According to ωB97X-D3(BJ), the protonolysis reaction RhF5I(g) + HI(g) → RhF4I2(g) + HF(g) has an interatomic distance R(H-F) of the newly created bond in the second product of 0.93 Å and a Mayer bond order (MBO) of the newly formed H–F bond in the second product of 0.97.
According to ωB97X-D3(BJ), the post-reactive complex in the gas-phase reaction of WOCl3F with HCl to give WOCl4 and HF (total electron spin 0) has a H–F distance (bond formed in the reaction) of 0.94 Å and a Mayer bond order of the H–F bond formed in the reaction of 0.91.
At the ωB97X-D3(BJ) level, the protonolysis reaction Ga(NH2)F2(g) + NH3(g) → Ga(NH2)2F(g) + HF(g) shows an interatomic distance R(H-F) of the newly created bond in the second product of 0.93 Å and a Mayer bond order (MBO) of the newly formed H–F bond in the second product of 0.97.
At the ωB97X-D3(BJ) level, the pre-reactive complex in the gas-phase reaction of GaF3 with (CH3)2NNH2 forming Ga(CH3N(CH3)NH)F2 and HF (total electron spin 0) shows a H–F distance (bond formed in the reaction) of 2.58 Å and a Mayer bond order of the H–F bond formed in the reaction of 0.00.
At the ωB97X-D3(BJ) level, the post-reactive complex in the gas-phase reaction of GaClF2 with HCl to give GaCl2F and HF (total electron spin 0) shows a H–F distance (bond formed in the reaction) of 0.94 Å and a Mayer bond order of the H–F bond formed in the reaction of 0.91.